Simulation summary

| crystal | system | theory | remark | calculated shift in band-gap energy when the undoped host is given as many electrons, balanced by a uniform positive background charge [eV] | optical bandgap increase of the undoped host with as many excess electrons in a homogeneous neutralizing background [eV] | optical effective mass of the undoped host with the same number of electrons added in a jellium background [mₑ] | Drude plasma frequency of the pristine host with the same electron concentration and a uniform compensating background [eV] |
|---|---|---|---|---|---|---|---|
| I-doped In2O3 (Ia-3, 4.8×10²⁰ cm⁻³, 1.04% of O sites substituted) | periodically repeated neutral dopants, lattice constants fixed at the undoped r2SCAN values, no SOC | TASK on r2SCAN geometries | the same calculation in HSE06 missed its lab check | -0.025 | 0.746 | 0.344 | 1.38 |